First-principles data

* ScNbNi2Sn2 intermetallic in R3m, no. 160: Boltzmann equation in r2SCAN+rVV10 Wigner coherence term as a fraction of the total lattice thermal conductivity at room temperature (r2SCAN, Boltzmann transport) 1.00 %, anisotropy factor κ_lat(max)/κ_lat(min) at room temperature from the BTE with the r2SCAN meta-GGA 1.17, smallest principal value of the lattice thermal conductivity tensor at room temperature from the Boltzmann transport equation with r²SCAN 11.18 W/(m K), mean relative phonon linewidth at room temperature (BTE, r2SCAN) 0.60 %, directionally averaged lattice thermal conductivity κL at room temperature from the r2SCAN phonon BTE 12.47 W/(m K), direction-averaged lattice thermal conductivity κL for 20 nm grains at room temperature from dispersion-corrected r2SCAN 3.8 W/(m K)
* titanium tin oxide (Ti2SnO6) in P42/mnm, no. 136: DFT-r2SCAN cell volume per atom 11 Å^3/atom
* strontium bismuth titanium oxide (Sr2Bi4Ti5O18) in P1, no. 1: DFT-HSE06 enthalpy of formation -2.5 eV per atom
* MgAu2O4 in I41/amd: r2SCAN+U bulk modulus B 82 GPa
* lithium niobium boride (LiNbB4) in P6/mmm, no. 191: DFT-r2SCAN attenuation length at a wavelength of 30.4 nm from time-dependent DFT 15.9 nm, attenuation length at a wavelength of 58.4 nm from time-dependent DFT 11.5 nm, reflectivity at 30.4 nm (TDDFT) 1.17 %, reflectivity at 58.4 nm (TDDFT) 20.8 %
* manganese tin fluoride (MnSnF6) in R-3, no. 148: r2SCAN+U magnetic moment per atom 0.0 μB per atom
* Bi1 S8 Sb4 in F-43m, no. 216: r2SCAN+rVV10 density ρ 4.35 g cm⁻³, energy relative to competing phases 155 meV/atom, cohesion energy 3.13 eV per atom, density of states at the Fermi energy 0.72 per eV per atom
* ZnTiNb2O8 in P2: DFT-r2SCAN density ρ 5.35 g cm⁻³, energy relative to competing phases 23 meV/atom, cohesion energy 6.28 eV per atom
* Nb2VC2 in C2/m: phonons alone in r2SCAN, at 300 K electronic mean free path ℓ at room temperature 6.0 nm, phonon contribution to the electrical resistivity at room temperature 26.31 μΩ·cm
* sulvanite-type Cu3TaS4 in P-43m: DFT-r2SCAN bulk modulus B 42 GPa
* Sc2TiN3 in I4/mmm: r2SCAN+rVV10 spectral width of the transparent region above the lowest plasmon frequency 0.00 eV, width of the spectral range with hyperbolic behavior 0.00 eV, C* value in CIELAB colour space 13, L* value 52, a* (redness/greenness) -9, b* value -10
* Ga1 Ge1 O3 in P-31m, no. 162: r2SCANh εs 9